Computed values

## luzonite Ga0.75Al0.25As [P-43m, cubic], Ta-for-Al substitution, chemically ordered alloy
DD-RSH-CAM results
remark: spin-orbit coupling matters here, and is left out; less sure for a partly filled d or f shell; a charge may not be stable
transition level above valence band (+2/+1): 0.27 eV
transition level below conduction band (+2/+1): 1.62 eV

## Si2CN4 [Aea2], Sc on C's site
G₀W₀@r²SCAN + r²SCAN relaxation energies results
remark: less sure for a partly filled d or f shell; the host's gap may be too narrow; not converged with the cell's size; not checked against measurements
transition level above valence band (0/-1): 3.34 eV

## cubic InP [F-43m, cubic], P interstitial, spin magnetic moments of 0 and 1 μB in charge states +1 and 0, respectively
DFT (r2SCAN) results
remark: this method missed its lab check
transition level above valence band (+1/0): 0.73 eV
transition level below conduction band (+1/0): 0.30 eV

## ordered In0.25Al0.75As [P-43m, cubic], Pt interstitial, chemically ordered alloy
r²SCAN with HSE06 band edges results
remark: a lower state may be missing; spin-orbit coupling matters here, and is left out; less sure for a partly filled d or f shell
transition level above valence band (+1/0): 0.46 eV
transition level below conduction band (+1/0): 1.69 eV

## K_ad on free-standing ML GaSe
r²SCAN+rVV10 + SOC results
remark: such values missed their lab check
transition level above valence band (+1/-1): 2.22 eV
transition level below conduction band (+1/-1): 0.34 eV
transition level relative to the vacuum level (+1/-1): -3.83 eV

## beta-Si3N4, pair made of an Al-for-Si substitution and a vacant N site, N site surrounded by 3 Si atoms averaging 1.73 Å away, m_tot(q = +2) = 0 μB, m_tot(q = +1) = 1 μB
HISS results
remark: one charge is never the lowest (negative U); this method missed its lab check
transition level above valence band (+2/+1): 2.00 eV
transition level below conduction band (+2/+1): 4.63 eV

## 3C-SiC [F-43m], Al on Si's site next to C on Si's site, in its lowest form at each charge
hybrid DFT (HSE06) results
remark: not checked against measurements
transition level above valence band (+1/0): 0.00 eV
pressure coefficient of the transition level's height above the valence band (+1/0): -22 meV/GPa
pressure coefficient of the transition level's depth below the conduction band (+1/0): 19 meV/GPa

## ZrSiO4 [I41/amd], Mn on Si's site
hybrid DFT (HSE06) results
remark: less sure for a partly filled d or f shell; a charge may not be stable; the host's gap may be too narrow; this method missed its lab check
transition level above valence band (+2/+1): 0.14 eV
transition level below conduction band (+2/+1): 6.32 eV

## cubic Dy2O3, Se-for-O substitution
DD-RSH-CAM results
remark: a charge may not be stable; the host's gap may be too wide; 4f levels left out
transition level above valence band (-1/-2): 6.66 eV
transition level below conduction band (-1/-2): 0.06 eV

## an extra In atom in amorphous La2Si2O7, mean over cells' lowest sites
DD-PBE0 on r²SCAN geometries results
remark: not checked against measurements; a learned potential made the glass
transition level above valence band (+3/+1): 3.69 eV
transition level above valence band (+1/0): 5.47 eV

## HfZrO4 [P-1], Pt on Zr's site, an ordered alloy
hybrid DFT (HSE06) results
remark: spin-orbit coupling matters here, and is left out; less sure for a partly filled d or f shell; the host's gap may be too narrow
transition level above valence band (+1/0): 0.85 eV
transition level below conduction band (+1/0): 4.60 eV
transition level above valence band (0/-2): 2.96 eV
transition level below conduction band (0/-2): 2.49 eV
transition level above valence band (-2/-4): 4.69 eV
transition level below conduction band (-2/-4): 0.76 eV

## Pb2ZrTiO6 (lead zirconium titanium oxide) [R3m, rhombohedral], Al-for-Ti substitution
r²SCAN with HSE06 band edges + a polaron self-interaction correction results
remark: a charge may not be stable; the host's gap is unsure; the carriers probably lie mostly on the host's atoms; this method missed its lab check
transition level above valence band (+1/0): 0.15 eV
transition level below conduction band (+1/0): 3.73 eV

## Sn_i in a-SiCN:H ([H] = 21 at.%), most stable site in each amorphous cell, cell-averaged
DD-PBE0 on r²SCAN geometries results
remark: not checked against measurements; the glass is a bond-switching model; the guest binds to a flaw of the glass in some cells; charge or spin leaves the guest in some cells; a charge between them is left out, as it didn't stay on the guest
transition level above valence band (+4/+2): 0.73 eV

## InAlP2 [P-4m2], C on In's site
DD-RSH-CAM results
remark: a charge may not be stable; this method missed its lab check
transition level above valence band (+1/0): 1.45 eV
transition level below conduction band (+1/0): 0.92 eV
transition level above valence band (0/-1): 1.62 eV
transition level below conduction band (0/-1): 0.76 eV

## diamond cubic Si [Fd-3m], Se on Si's site next to interstitial H, in its lowest form at each charge
hybrid DFT (HSE06) results
transition level above valence band (+1/0): 1.11 eV
pressure coefficient of the transition level's height above the valence band (+1/0): -6 meV/GPa
pressure coefficient of the transition level's depth below the conduction band (+1/0): -11 meV/GPa

## wurtzite GaN, pair made of a Ca-for-Ga substitution and a vacant Ga site, spin magnetic moments of 2 and 1 μB in charge states +2 and +1, respectively
DFT (r2SCAN) results
remark: the same atoms are lower as another defect; one charge would lose its carrier to a band; this method missed its lab check
transition level above valence band (+2/+1): -0.13 eV
transition level below conduction band (+2/+1): 2.49 eV

## monoclinic Ga2O3, pair made of a Be-for-Ga substitution and the H interstitial, most stable geometry for each charge state
hybrid DFT (HSE06) results
remark: not checked against measurements
transition level above valence band (+1/0): 0.58 eV
pressure coefficient of the transition level's height above the valence band (+1/0): -13 meV/GPa
pressure coefficient of the transition level's depth below the conduction band (+1/0): 59 meV/GPa

## w-AlN, pair made of a Ge-for-Al substitution and a Ti-for-Al substitution, most stable geometry for each charge state
DD-r²SCAN results
remark: its two charges lie on unlike sites or axes; not checked against measurements
transition level above valence band (+1/-1): 5.00 eV
pressure coefficient of the transition level's height above the valence band (+1/-1): 19 meV/GPa
pressure coefficient of the transition level's depth below the conduction band (+1/-1): 24 meV/GPa

## ordered AlSb0.125As0.875 [F-43m, cubic], C-for-Al substitution, ordered alloy, 16e, local environment 3As+1Sb, average bond 2.49 Å
hybrid DFT (HSE06) results
remark: this method missed its lab check
transition level above valence band (+1/0): 1.24 eV
transition level below conduction band (+1/0): 0.42 eV

## Al7BN8 [Cm, monoclinic], As-for-N substitution, ordered alloy, Wyckoff position 2a, neighbors: 1 B + 3 Al, mean distance 1.83 Å
hybrid DFT (HSE06) results
remark: the host's gap may be too narrow
transition level above valence band (+2/0): 1.38 eV
transition level below conduction band (+2/0): 3.66 eV

## ordered In0.25Al0.75P [P-43m, cubic], Zn interstitial, chemically ordered alloy
hybrid DFT (HSE06) results
remark: a lower state may be missing; a less sure level; may be too deep; a charge may not be stable; the host's gap may be too narrow; this method missed its lab check
transition level above valence band (+2/+1): 1.73 eV
transition level below conduction band (+2/+1): 0.67 eV
transition level above valence band (+1/0): 1.90 eV
transition level below conduction band (+1/0): 0.51 eV

## interstitial Rh in amorphous As2Se3, most stable site in each amorphous cell, cell-averaged
r²SCAN+rVV10 on r²SCAN geometries results
remark: not checked against measurements; a learned potential made the glass; the guest binds to a flaw of the glass in some cells
transition level above valence band (+3/+1): 0.04 eV
transition level above valence band (+1/-1): 0.61 eV

## interstitial Sn in amorphous Si2N2O, most stable site in each amorphous cell, cell-averaged
HSE06 on r²SCAN geometries results
remark: not checked against measurements; a learned potential made the glass; the guest binds to a flaw of the glass in some cells
transition level above valence band (+2/0): 1.80 eV

## ordered Ga0.125Al0.875N [Cm, monoclinic], Cr interstitial, chemically ordered alloy
hybrid DFT (HSE06) results
remark: a lower state may be missing; less sure for a partly filled d or f shell; a charge may not be stable; the host's gap may be too narrow; this method missed its lab check
transition level above valence band (-1/-2): 5.22 eV
transition level below conduction band (-1/-2): 0.01 eV

## YAG (Y3Al5O12), Cl interstitial
r²SCAN with HSE06 band edges results
remark: a lower state may be missing; an unsure finite-size correction; a charge may not be stable; the host's gap may be too narrow; the guest may have taken a host atom's site
transition level above valence band (+3/+2): 0.99 eV
transition level below conduction band (+3/+2): 5.26 eV

## c-BAs, Nb-for-B substitution
r²SCAN with HSE06 band edges results
remark: less sure for a partly filled d or f shell
transition level above valence band (+1/0): 0.72 eV
transition level below conduction band (+1/0): 1.11 eV
transition level above valence band (0/-1): 1.21 eV
transition level below conduction band (0/-1): 0.62 eV

## zinc-blende BP [F-43m], Ti on B's site
DD-RSH-CAM results
remark: less sure for a partly filled d or f shell; a lower state may be missing; a charge may not be stable; this method missed its lab check
transition level above valence band (0/-1): 1.94 eV
transition level below conduction band (0/-1): 0.01 eV

## rutile (TiO2), Ru-for-Ti substitution, spin magnetic moments of 2 and 3 μB in charge states +2 and +1, respectively
DFT (r2SCAN) results
remark: depends on the cell's size; the host itself traps this carrier about as well; this method missed its lab check
transition level above valence band (+2/+1): 0.14 eV
transition level below conduction band (+2/+1): 2.07 eV

## GaAl3P4 [P-43m], As on Ga's site, an ordered alloy
G₀W₀@r²SCAN + r²SCAN relaxation energies results
remark: not converged with the cell's size; not checked against measurements
transition level above valence band (+2/+1): 0.99 eV
transition level above valence band (+1/0): 1.45 eV

## α-Al2O3 [R-3c], C on O's site next to a vacancy of O, net spin 0 μB at charge +2 and 1 μB at charge +1, in a metastable form at charge +1
hybrid DFT (HSE06) results
remark: it has rearranged away from the named sites
transition level above valence band (+2/+1): 3.25 eV
transition level below conduction band (+2/+1): 4.86 eV

## zinc-blende CdTe [F-43m], Cu on Cd's site, net spin 1 μB at charge 0 and 0 μB at charge -1
HISS results
remark: this method missed its lab check
transition level above valence band (0/-1): 0.22 eV
transition level below conduction band (0/-1): 1.63 eV
expt.: CdTe (F-43m): defect level above the valence band 0.15 eV (for Cu, acceptor, photoluminescence)

## monoclinic HfO2 [P21/c, monoclinic], Fe interstitial
hybrid DFT (HSE06) results
remark: a lower state may be missing; less sure for a partly filled d or f shell; a charge may not be stable; the carriers may be the host's own; the host's gap may be too narrow; this method missed its lab check
transition level above valence band (+4/+3): 0.15 eV